r²SCAN+rVV10 gives P42/mnm GeO2(101) on Pnma GdAlO3(110), fit 2 a work of separation per unit area of 2.15 J m⁻², a shortest distance across the interface of 1.79 Å and an interfacial dipole energy of 1.40 eV.